Calculated properties

hafnium zirconate in Pc, nitrogen–tungsten complex (NO–WHf), alloy with ordered site occupancies, energetically preferred defect structure taken separately for each charge by HSE (remark: the supercell may bias an open shell's anisotropy; not checked against measurements) -> lowest principal value of the elastic dipole (positive if it expands the crystal) (charge -1, Fermi level at the valence band top) -3.4 eV, middle principal value of the elastic dipole (positive if it expands the crystal) (charge -1, Fermi level at the valence band top) 1.4 eV, highest principal value of the elastic dipole (positive if it expands the crystal) (charge -1, Fermi level at the valence band top) 2.3 eV